DFT results

Q: What does r²SCAN+rVV10 give for a surface Co atom (bonded to 9 Co, and to 2 C and Ru of the adsorbate; level with the adsorbate-free surface's top heavy atom) beside the adsorbed product of the step Ru(dmbd)(CO)3 → Ru(dmbd)(CO)2* + CO* (dmbd = 2,3-dimethylbutadiene) on uncovered (0001) face of cobalt (coverage 1.19 per nm²) (remark: the product may have lower forms)?
A: The smallest bond length d(Co–Co) is 2.38 Å, the upper end of the Co–Co bond-length range is 2.64 Å, the minimum Co–C bond distance to the adsorbed species is 2.13 Å, the longest Co–C bond length to the adsorbate is 2.33 Å and the d(Co–Ru_ads) is 2.47 Å.

Q: What does transition-state theory on rev-vdW-DF2 with r²SCAN+rVV10's prefactor give for a single Co atom adsorbed on monolayer 1T-SnS2 (remark: the same calculation in r2SCAN+rVV10 missed its lab check on barriers)?
A: The jump rate per path along the easiest diffusion direction at 25 °C is 6.9e-12 s⁻¹, the jump rate per path along the easiest diffusion direction at 100 °C is 5.1e-07 s⁻¹, the jump rate per path along the easiest diffusion direction at 250 °C is 0.18 s⁻¹ and the jump rate per path along the easiest diffusion direction at 400 °C is 220 s⁻¹.

Task: estimate the TASK on r²SCAN geometries result for monoclinic β-Ga2O3 (C2/m) with 8.33% of the Ga atoms replaced by Sn (3.2×10²¹ cm⁻³) (periodic array of neutral dopants, site beside 6 O, at the undoped r2SCAN lattice, site symmetry m, no spin-orbit coupling) (remark: not checked against measurements; the Fermi level is uncertain).
Answer: penetration of the Fermi level into the conduction band 1.737 eV

Q: What does PBEsol give for NiSi (MnP-type), (101) twin boundary, P on Ni site (one solute atom per 1.01 nm²) (remark: not checked against measurements; the fracture surfaces are metastable)?
A: The Rice-Wang change in work of separation per solute atom, solute at its most stable site on either fracture surface (negative if embrittling) is -1.46 eV.

Q: What does PBEsol give for Yb-substituted m-phase ZrO2 (P21/c) with an Yb cation fraction of 12.5% and a compensating O-vacancy fraction of 3.12% (stress-free, one quasi-random Zr28Yb4O62 cell)?
A: The mean strain-clamped static permittivity, electronic plus ionic is 19.6, the minimum principal static dielectric constant (clamped, constant strain) is 16.6, the middle eigenvalue of the static dielectric tensor at fixed strain is 20.7 and the maximum principal value of the clamped static dielectric tensor (constant strain) is 21.5.

Task: estimate the a collision-limit estimate on ωB97M-V//PBE0-D3(BJ) result for the gas-phase reaction Fe(CO)4(NMe3) → Fe(CO)4 + NMe3 (remark: not checked against measurements; unsure, as CCSD(T) disagrees; a ground state's spin is unsure).
Answer: upper limit of log10 k∞ (k∞ in s⁻¹) at 200 °C 9.5, upper limit of log10 k∞ (k∞ in s⁻¹) at 300 °C 11.4 and upper limit of log10 k∞ (k∞ in s⁻¹) at 400 °C 12.8

Task: estimate the B2GP-PLYP-D3(BJ)//ωB97X-D3(BJ) result for the gas-phase dissociative electron attachment e⁻ + GaMe2Ph → GaMe2⁻ + Ph (remark: not checked against measurements).
Answer: thermodynamic threshold (T = 0 K) 2.89 eV

Task: estimate the a mean-field microkinetic model on optB88-vdW//rev-vdW-DF2 (worse than guessing on published processes) result for thermal Ir ALD on Ir(111) using (MeCp)Ir(COD) followed by H2O (doses: 10 Pa for 2 s then 100 Pa for 10 s, with 5 s purges, cod: 1,5-cyclooctadiene) (remark: this model missed its lab check; the model has no sink for the precursor's carbon, so any that stays limits growth; no growth of Ir, with solid C favoured; that may be false, as this functional puts deposition too far uphill).
Answer: net GPC (Ir, 100 °C) 0.00 atoms/nm², net GPC (Ir, 200 °C) 0.00 atoms/nm², net GPC (Ir, 300 °C) 0.00 atoms/nm² and net GPC (Ir, 400 °C) 0.00 atoms/nm²

Q: What does PBE0-D3(BJ)//ωB97X-D3(BJ) give for Br atom loss from gaseous MgBr(OH) to form Mg(OH) (remark: not checked against measurements)?
A: The 0 K bond dissociation energy is 4.08 eV.

Task: estimate the PBE0-D3(BJ) result for the gas-phase reaction Zn(OMe)2 + NH3 → Zn(NH2)(OMe) + MeOH.
Answer: transition-state imaginary wavenumber (magnitude) 1086 cm⁻¹, internuclear distance of the partially broken N-H bond in the activated complex 1.301 Å, internuclear distance of the partially broken Zn-O bond in the activated complex 2.029 Å, forming O-H bond length in the transition state 1.207 Å and forming Zn-N bond length in the transition state 1.945 Å

Q: What does r²SCAN+rVV10//rev-vdW-DF2 give for Ru(CH3C(CH)C(CH2)CH3) adsorbed on Ru(10-11) (remark: the same calculation in rev-vdW-DF2 missed its lab check)?
A: The E_form (ref. Ru(s), CH4(g), H2(g)) is 4.79 eV.

Q: What does scalar-relativistic CCSD(T) give for an isolated pair of neutral Sr and Pb atoms (lowest electronic state found, relative to the separate atoms) (remark: not checked against measurements)?
A: The pair interaction energy at an interatomic distance of 1 Å is 286.4 eV.